monoclinic HfO₂ (space group No. 14), Li–In defect pair (Liᵢ–In_Hf), charge +1, spin 1/2, about C1 symmetry, nucleus: Li with 5 O at 1.84 to 2.13 Å, 1 In at 2.36 Å and 1 Hf at 2.62 Å, part of the defect, 6.38 Å from the atom with the most spin
functional: HSE06
⁷Li principal hyperfine coupling constant of smallest magnitude: -0.38 MHz
intermediate-magnitude principal value of the ⁷Li hyperfine tensor: 0.45 MHz
largest-magnitude principal value of the ⁷Li hyperfine tensor: -0.49 MHz

wurtzite GaN, Li–In defect pair (Li_Ga–In_Ga), charge -1, spin 1/2, about Cs symmetry, nucleus: Li with 4 N at 1.95 to 2.36 Å, part of the defect, 2.36 Å from the atom with the most spin
functional: HSE06
⁷Li principal hyperfine coupling constant of smallest magnitude: -1.45 MHz
intermediate-magnitude principal value of the ⁷Li hyperfine tensor: -9.43 MHz
largest-magnitude principal value of the ⁷Li hyperfine tensor: -9.85 MHz